Calculated properties

| formula | symmetry | case | method | remark | result |
|---|---|---|---|---|---|
| orthorhombic Na$_3$TaSe$_3$Te | Cmc2$_1$, orthorhombic | - | HSE12s | - | calculated smallest valence-to-conduction band gap at the same k-point 1.909 eV |
| tetragonal Au$_2$NiIn | I4/mmm, tetragonal | - | HSE06 | - | cell volume per atom 16.5 Å3/atom |
| tetragonal Ta$_3$MnFe$_2$ | P4/mmm, tetragonal | - | PBEsol | doubtful | N(E) within ~0.2 eV of E$_F$ 0.637 states/eV per atom; largest local spin magnetic moment μ$_{spin}$ 1.060 Bohr magnetons |
| Pb2CdSnTe4 | Imma | Imma order with 46% unlike pairs | PBEsol | - | enthalpy of formation -0.32 eV per atom |
| trigonal Sb$_2$Ga$_2$SSe$_5$ | P-3m1, trigonal | - | r2SCAN+D3(BJ) | - | cell volume per atom 23.7 Å3/atom |
| hexagonal Zr$_5$Al$_3$C | P6$_3$/mcm, hexagonal | - | PBEsol | - | N(E) within ~0.4 eV of E$_F$ 0.748 states/eV per atom |
| rhombohedral TaS$_2$ | R-3m, rhombohedral | ε = -3% along [11-20], all other strain components zero | HSE06+D3(BJ) | - | N(E) within ~0.2 eV of E$_F$ 0.371 states/eV per atom; average Fermi velocity 6.873 10⁵ m/s |
| hexagonal FeMg$_6$Ge$_2$ | P-62m, hexagonal | -4.5% (11-20) biaxial strain, out-of-plane dimension fixed | r²SCAN | - | mean nearest-neighbour distance 2.710 Å; minimum first-shell coordination distance d$_{min}$ of Mg 2.624 Å; distance from Mg to its farthest first-shell neighbor 3.130 Å |
| Zr3B2 | P4/mbm | - | PBEsol | - | c$_{33}$ 226.9 GPa; c$_{44}$ 96.70 GPa; isotropic Poisson ratio (VRH) 0.279; polycrystalline longitudinal elastic wave velocity v$_l$ 6.274 km s⁻¹; polycrystalline shear wave velocity 3.474 km s⁻¹; Debye temperature from elastic constants 470.3 K |
| hexagonal LuIrAl | P-62m, hexagonal | under biaxial strain of -2.4% in the (0001) plane | HSE12s+SOC | - | N(E) within ~0.2 eV of E$_F$ 0.570 states/eV per atom; strain-induced change in total energy 5.968 meV per atom; average in-plane normal stress (+ tensile, − compressive) -2.241 GPa |
| trigonal MgTiF$_6$ | P-31c, trigonal | uniaxial strain ∥ [0001]: +1.5% | r²SCAN | - | cell volume per atom 12.1 Å3/atom |
| orthorhombic CsCaI$_3$ | Cmcm, orthorhombic | lattice fixed to that of CsPbI$_3$ | PBEsol0 | - | calculated band gap E$_g$ 5.17 eV |
| Co4NiCu5 | P3m1 | - | MACE-MPA-0 (machine-learned potential) | without LO-TO splitting | highest optical phonon frequency at Γ 254 cm-1 |
| rhombohedral Sr$_3$Rh$_7$Cu$_2$ | R-3m, rhombohedral | - | BEEF-vdW | - | N(E) within ~0.4 eV of E$_F$ 1.166 states/eV per atom |
| TiSiO4 | I41/a | - | GW (G0W0@r2SCAN) | - | calculated band gap E$_g$ 4.17 eV |
| rhombohedral ScWN$_3$ | R3c, rhombohedral | - | r²SCAN | - | cell volume per atom 11.6 Å3/atom |
| tetragonal Ba$_2$TiSnO$_6$ | P4/mmm, tetragonal | - | r²SCAN | - | cell volume per atom 13.5 Å3/atom |
| tetragonal Ba$_2$CoKN | P4/mmm, tetragonal | - | HSE06 | - | N(E) within ~0.2 eV of E$_F$ 0.519 states/eV per atom; c$_{11}$ 51.66 GPa; c$_{12}$ 6.40 GPa; c$_{13}$ 16.69 GPa; c$_{33}$ 163.7 GPa; c$_{44}$ 14.34 GPa |
| rhombohedral Pd$_2$CuSn$_4$ | R-3m, rhombohedral | under biaxial strain of +2% in the (11-20) plane | PET-MAD-S 1.6 (machine-learned potential) | - | strain-induced change in total energy 4.380 meV per atom; average in-plane normal stress (+ tensile, − compressive) 1.646 GPa |
| orthorhombic Nb$_3$Mo$_{13}$ | Amm2, orthorhombic | under biaxial strain of -1.6% in the (001) plane | HSE06 | - | cell volume per atom 15.5 Å3/atom |
| tetragonal Cs$_2$HfClBr$_5$ | I4mm, tetragonal | - | HSE06+BSE | - | binding energy E$_b$ of the lowest-energy direct exciton 1.372 eV; photon energy of the first optically allowed exciton resonance 3.354 eV; index of refraction at 589 nm (excitons included) 2.016 |
| orthorhombic CrMoB$_2$ | Amm2, orthorhombic | - | SevenNet-0 (machine-learned potential) | - | enthalpy of formation -0.58 eV per atom |
| cubic MgLi$_3$ | Pm-3m, cubic | lattice fixed to that of MgGa$_3$ | PBEsol | - | N(E) within ~0.2 eV of E$_F$ 0.445 states/eV per atom |
| orthorhombic V$_2$MoC$_2$ | Cmc2$_1$, orthorhombic | - | SevenNet-l3i5 (machine-learned potential) | - | Voigt–Reuss–Hill shear modulus 50.34 GPa; aggregate Young's modulus Y (VRH) 141.7 GPa; isotropic Poisson ratio (VRH) 0.407; polycrystalline longitudinal elastic wave velocity v$_l$ 6.703 km s⁻¹; polycrystalline shear wave velocity 2.654 km s⁻¹; Debye temperature from elastic constants 411.4 K |